First-principles data

## Al-doped wurtzite ZnO with Al on 8.33% of cation sites and charge-compensating vacancies on 4.17% of cation sites, stress-free, Zn42Al4O48 SQS supercell, one configuration, monodomain
HSE results
remark: not checked against measurements
piezoelectric tensor component e33: 1.17 C m⁻²
piezoelectric tensor component e31: -0.53 C m⁻²
piezoelectric tensor component e15: -0.41 C m⁻²
e31,f: -1.07 C m⁻²